Simulation summary

We ran r2SCAN, from the Fermi surface on MgPd2Ga [Fm-3m, cubic] and found that its direction-averaged plasma frequency is 7.80 eV.
When Ta8HgSe [P4/nmm, tetragonal] is calculated with r2SCAN+rVV10, from the Fermi surface, the direction-averaged plasma frequency is 3.98 eV.
When Th5OsAs4 [P4/nmm] is calculated with r2SCAN, from the Fermi surface, the direction-averaged plasma frequency is 3.23 eV.
We ran r2SCAN, from the Fermi surface on PrMg5Pt3 [Amm2, orthorhombic] and found that its direction-averaged plasma frequency is 4.24 eV.
We ran r2SCAN, from the Fermi surface on Co3GeSi2 [P2_12_12_1, orthorhombic] and found that its direction-averaged plasma frequency is 0.89 eV.
When TiTaRe [I4mm, tetragonal] is calculated with r2SCAN, from the Fermi surface, the direction-averaged plasma frequency is 5.09 eV.
When LiY4RhSi4 [P2_1/m, monoclinic] is calculated with r2SCAN, from the Fermi surface, the direction-averaged plasma frequency is 1.39 eV.
When AuIn2 [R-3m, rhombohedral] is calculated with r2SCAN, from the Fermi surface, the direction-averaged plasma frequency is 4.28 eV.